When Hf2Si (space group I4/mcm) (r2SCAN structure) is calculated with PBEsol + Boltzmann transport with a constant mean free path (remark: the same calculation in r2SCAN missed its lab check; a component's sign depends on the scattering that is assumed; so anisotropic that a polycrystal's value can lie far from the mean), the 295 K ordinary Hall coeff. (low field, B along a, − for electrons, + for holes) is 0.001 ×10⁻¹⁰ m³/C, the low-field ordinary Hall coefficient R$_H$ at 295 K for B ∥ c is 13.0 ×10⁻¹⁰ m³/C and the direction-averaged initial slope dρ_H/dB of the ordinary Hall resistivity at 295 K (negative if electron-like) is 4.34 ×10⁻¹⁰ m³/C. We ran r2SCAN on the boron–vacancy pair in c-elemental silicon (charge +1, C3v symmetry, local vibrational mode: the only one, 2-fold degenerate) and found that its harmonic vibrational wavenumber is 692 cm^-1, its harmonic mode frequency ω (64-site supercell, Brillouin zone sampled at one point) is 687 cm^-1 and its harmonic local-mode frequency with boron-10 substituted for the defect's boron-11 atom is 718 cm^-1. We ran RPBE on r2SCAN+rVV10 geometries on Co single atom + V_S(top) + V_S(bottom), nearest pair, in free-standing 1T-SnS$_2$ monolayer (remark: not checked against measurements) and found that its energy barrier for passing through the monolayer from the landing site is 1.64 eV. When the fcc Cu(111) / D022 Al3V(112) junction (lower crystal first, 19:4 ratio of surface cells, max. strain 2%, 23° between close-packed directions of adjacent crystals) is calculated with PBEsol + Landauer transport (remark: the same calculation in r2SCAN missed its lab check on sharp joins of pure metals; an idealized interface; sensitive to the cell, as the crystal has few channels; its magnetic state is unsure), the spin-up areal resistance is 18.6 fΩ m² and the RA of the spin-down channel alone is 18.6 fΩ m².